First-principles data

crystal	symmetry	case	functional	remark	result
Ca₅Ge₃O₁₁	P1̄	germanium antisite on the calcium site, 2i site at (0.29, 0.7, 0.0), under the growth conditions most favorable for the defect	r2SCAN with HSE06 band edges	further charges may be stable	formation energy with the Fermi level at midgap 0.91 eV
SrAg₀.₇₅Cu₀.₂₅As	P6₃/mmc	statistically disordered mixed crystal	hybrid DFT (HSE06)	-	Ec(M) − E_VBM 0.87 eV
SiO₂	I4̄2d	fluorine-for-oxygen substitution, at the chemical potential limit most favorable to the defect	r2SCAN with HSE06 band edges	further charges may be stable	formation energy with the Fermi level at midgap 1.10 eV
HfZrO₄	Pc	vacancy–tungsten defect pair (v_Zr–W_Hf), ordered alloy	DFT (r2SCAN)	a level of W_Hf–v_Zr may be missing	(0/2-) level relative to the valence band maximum 0.79 eV; (2-/3-) level relative to the valence band maximum 3.05 eV; (3-/4-) level relative to the valence band maximum 3.69 eV